compound; space group; method; remark; heat of formation [eV atom⁻¹]; lab value
Zn2SnSe4; I-4; N12; doubtful: it includes the strain energy of another functional's geometry; -0.50; -
KTlCl4; I41/a; DFT (PBEsol); -; -1.19; -
Mn3Si; Pm-3n, #223; RPA@PBEsol; doubtful: it includes the strain energy of another functional's geometry; -0.21; Mn3Si (Fm-3m): formation enthalpy = -137 kJ/mol (298 K)
Bi2InSbTe6; Cm, #8; rVV10; -; -0.19; -
Ir2BiSbP2; P21; HSE06 hybrid DFT; -; -0.62; -
Cu2LuMg; Fm-3m, #225; TM; -; -0.12; -
CuRuTi; I4mm, #107; DFT (PBEsol); -; -0.24; -
As2NiPdZn2; P-4m2, #115; BEEF-vdW; -; -0.23; -